Computed values

orthorhombic Zr₃Co₃Ga₂Si (Amm2)
functional: GGA-PBE
energy of formation: -0.63 eV/atom

UCuPO (P4/nmm)
functional: r2SCAN+rVV10
density: 9.87 g/cm³
energy above competing phases: -40 meV/atom
cohesive energy: 6.00 eV/atom